Q: What does DFT (PBEsol) give for a (01-12)-oriented surface of cobalt (Co) (P6_3/mmc) (surface relaxed with 1×1 periodicity, 16.0 Å slab terminated at a 0.97 Å interplanar gap, Co lying 1.31 Å inward of the highest surface atom)?
A: The vertical shift from the bulk lattice site (positive towards the vacuum) is 0.04 angstrom, the in-plane displacement from the bulk position is 0.00 angstrom, the q_Bader is -0.06 e, the d_min(Co-Co) is 2.406 angstrom and the local magnetic moment is 1.59 Bohr magnetons.